Within RPBE, an ordered substitutional alloy with Mo occupying 1/8 of the Ti sites in TiN (titanium(III) nitride) (Fm3̄m) (neutral Ti7MoN8 cell of symmetry Fm-3m, in tension along [100], other stresses relaxed) (remark: not checked against measurements; earlier instabilities weren't tested; the pure host has one before its peak; too small to tell from the k-mesh's error) is found to have an ideal tensile strength change (σ_alloy − σ_host)/σ_host of -0.5 %.